| Compound | Space group | System | Theory | Remark | Result |
|---|---|---|---|---|---|
| HgSnS | P-1 | neutral V<sub>S</sub>, 36-atom cell, from the pure elements | DFT (LDA) | doubtful: it includes the strain energy of another functional's geometry | formation energy 1.95 eV |
| Fe<sub>4</sub>GaGe<sub>3</sub> | R3 | Si<sub>Ge</sub>, 1 in 12 | DFT-r2SCAN | - | DOS near E<sub>F</sub> (about ±0.4 eV) 0.565 states/eV per atom; spin polarization ratio near the Fermi energy -37.89 %; cell spin magnetic moment 30.23 Bohr magnetons; largest on-site spin moment 2.219 Bohr magnetons |
| LaRu<sub>2</sub>GeN | Cmcm | - | DFT-PBEsol | without LO-TO splitting | ω<sub>max</sub>(Γ) 821 cm-1 |
| LiLa2FeO6 | R-3 | F substituting for O, 1 in 24 | DFT-r2SCAN | not the ground state | cell length a 5.459 Å; c-axis lattice parameter 13.10 Å; average of the 2 shortest interatomic distances from the doping site 1.995 Å; atomic volume change ΔΩ/Ω<sub>0</sub> 0.205 % |
| Co2Ni2PdSi10 | Imm2 | - | revTPSS | doubtful: it includes the strain energy of another functional's geometry | formation energy per atom -0.46 eV/atom |
| Fe<sub>2</sub>Ge<sub>3</sub> | P-4c2 | - | SOGGA | - | calculated gap between the highest occupied and lowest unoccupied levels 0.091 eV |
| Ba<sub>2</sub>CaTaO<sub>6</sub> | C2/m | K<sub>Ca</sub>, 1 in 4 | DFT-r2SCAN | - | cell length a 10.45 Å; lattice parameter b 6.018 Å; c-axis lattice parameter 6.112 Å; average of the 6 shortest interatomic distances from the doping site 2.470 Å; atomic volume change ΔΩ/Ω<sub>0</sub> 2.239 % |
| CsGaSe<sub>2</sub> | C2 | - | DFT (LDA) | - | calculated largest energy gap near the Fermi level 2.179 eV; calculated gap between the highest occupied and lowest unoccupied levels 2.179 eV |
| SrMg<sub>2</sub>F<sub>6</sub> (11-20) surface | P-31m | 10.5 Å film | BLYP | doubtful: it includes the strain energy of another functional's geometry | surface energy σ 0.58 J/m2 |
| TaCoNi<sub>2</sub> | I-4m2 | - | MS-PBEl | doubtful: it includes the strain energy of another functional's geometry | formation energy per atom -0.26 eV/atom |
| AuGa | Pnma | Al<sub>Ga</sub>, 1 in 16 | DFT-r2SCAN | - | cell length a 6.109 Å; lattice parameter b 3.652 Å; c-axis lattice parameter 6.349 Å; average of the 8 shortest interatomic distances from the doping site 2.723 Å; atomic volume change ΔΩ/Ω<sub>0</sub> -0.188 % |
| V<sub>13</sub>Pd<sub>3</sub> | Amm2 | neutral Pd<sub>V</sub> (site 2 of 7), 32-atom cell, Pd-rich | r2SCAN+SOC | doubtful: it includes the strain energy of another functional's geometry | formation energy -0.62 eV |